Calculated properties

[r²SCAN] Sr₂Cu₃ZnSb₄ [P4̄m2, no. 115]: Sr 4d contribution to N(E_F) in states per eV per Sr atom = 0.085, Cu 3d contribution to N(E_F) in states per eV per Cu atom = 0.051, Zn 3d contribution to N(E_F) in states per eV per Zn atom = 0.003, Sb 5s contribution to N(E_F) in states per eV per Sb atom = 0.024, Sb 5p contribution to N(E_F) in states per eV per Sb atom = 0.18
[r²SCAN] Sc₆Ni₂Ru [Immm, no. 71]: g(E_F) = 0.78 per eV per atom